{"formula": "Sr4AsP11", "sg": "P1", "xc": "DFT-r2SCAN", "remark": "doubtful", "hole effective mass mh* harmonically averaged over directions [m0]": 0.685}